Calculated properties

Task: estimate the PET-OMat-S (machine-learned potential) result for U$_3$As$_4$ (I$\bar{4}$3d, #220).
Answer: polycrystalline longitudinal elastic wave velocity v$_l$ 3.857 km s⁻¹, v$_t$ (polycrystal) 2.133 km s⁻¹ and Debye temperature from elastic wave velocities 253.0 K

Task: estimate the PET-OMAD-S (machine-learned potential) result for Ag3PS4 (P-43m).
Answer: polycrystalline longitudinal elastic wave velocity v$_l$ 4.307 km s⁻¹, v$_t$ (polycrystal) 1.970 km s⁻¹ and Debye temperature from elastic wave velocities 240.0 K